DFT results

When RuZnF7 (C222_1) is calculated with r²SCAN+rVV10, the density is 4.52 g/cc, the energy above the convex hull of competing phases is -13 meV atom⁻¹ and the atomization energy per atom is 3.80 eV/atom.
When Y2Ge (Pnma) is calculated with r2SCAN meta-GGA, the density is 5.34 g/cc, the energy above the convex hull of competing phases is 60 meV atom⁻¹, the atomization energy per atom is 4.80 eV/atom and the N(EF) is 0.36 per eV per atom.